We ran r2SCAN on the SiO2/W3Ni interface (remark: a learned potential made the glass) and found that its unrelaxed work of adhesion is 1.340 J/m².